DFT results

Ba5Bi2O2 (P4/mmm); DD-RSH-CAM; calculated largest eigenvalue gap in the neighborhood of the Fermi level 0.746 eV; calculated gap between the highest occupied and lowest unoccupied levels 0.746 eV
Pb4S2SeTe (C2), neutral S vacancy (4-fold site), 32-atom cell; MVS; calculated largest eigenvalue gap in the neighborhood of the Fermi level 0.269 eV; calculated gap between the highest occupied and lowest unoccupied levels 0.269 eV
rhombohedral lanthanum gallate, La-site Nd, dopant: Nd, 25%; DD-RSH-CAM (remark: doubtful); calculated largest eigenvalue gap in the neighborhood of the Fermi level 6.859 eV; vs measured: undoped LaGaO3 (orthorhombic perovskite, Pnma): band gap 4.4 eV
trigonal BiSb<sub>2</sub>Te<sub>3</sub> (P-3m1), Te-site N (next to 3 Sb), 1 out of 18; HSE06+D3(BJ); calculated largest eigenvalue gap in the neighborhood of the Fermi level 0.204 eV; calculated gap between the highest occupied and lowest unoccupied levels 0.000 eV